First-principles data

Formula  Space group  Case  Method  Remark  Result  expt.
Bi₂GaTi₃Zr₃  #189  -  PBEsol+DMFT  -  largest paramagnetic-state d-shell local moment at long times 0.109 μB; largest instantaneous d-shell magnetic moment 1.649 μB; quasiparticle mass enhancement 1.092  -
MoW2C  Cmcm  -  SG4  -  calculated energy gap 0.00 eV  -
W₅Cr₂  #12  (010) biaxial strain, ε = -2.4%  PBEsol  -  cell volume per atom 14.1 A^3/atom  -
Pd6AgAl2  Fmmm  -  PBEsol  -  cell volume per atom 14.5 A^3/atom  -
ordered Rb₀.₅K₂.₅P  #156  -  PBEsol  without LO-TO splitting  ω_max(Γ) 170 1/cm  -
CaAl2  R-3m  -  r2SCAN  -  crystal density 2.095 g cm⁻³; ⟨dNN⟩ 2.888 Å; lattice constant a 3.595 Å; unit-cell edge length c 19.97 Å; average of the 7 shortest interatomic distances from the Al site 3.057 Å  CaAl2 (Fd-3m): density = 2.405 g/cm³ (X-ray density)
Ir₇Ta  #225  -  PBEsol  -  density of electronic states g(E) within roughly 0.2 eV on either side of the Fermi level 0.786 states/eV per atom  -
PdCoMnV  #47  -  PBEsol  doubtful  crystal density 9.292 g cm⁻³; ⟨dNN⟩ 2.566 Å; lattice constant a 3.583 Å; b-axis lattice constant 3.675 Å; unit-cell edge length c 3.681 Å; average of the 12 shortest interatomic distances from the Pd site 2.579 Å  -
NiHfSr₂O₆  #123  -  MS0  doubtful: it includes the strain energy of another functional's geometry  formation energy from the elements -2.68 eV per atom  -
CuAg3Zn2Si2S8  P1  +1% uniaxial strain along [010]  PBEsol  -  electron effective mass m* 0.20 m0  -
Cd₃SbCl₃  #6  -  PBEsol+D3(BJ)  -  hole eff. mass (directional harmonic avg.) 0.213 m0  -
Al₃Au₂In₂Sb₇  #160  -  r2SCAN  -  crystal density 5.988 g cm⁻³; ⟨dNN⟩ 2.686 Å; lattice constant a 4.457 Å; unit-cell edge length c 75.29 Å; average of the 4 shortest interatomic distances from the Au site 2.664 Å  -